We ran PBEsol on SnTiSc₂N (space group P4/mmm, No. 123) and found that its density of states N(E) averaged over approximately EF ± 0.4 eV is 0.794 states/eV per atom, its arithmetic mean of the Voigt and Reuss shear moduli is 75.19 GPa, its Young's modulus (Voigt–Reuss–Hill average) is 189.2 GPa, its elastic constant C11 is 220.3 GPa, its elastic constant C12 is 61.00 GPa and its elastic constant C13 is 86.29 GPa.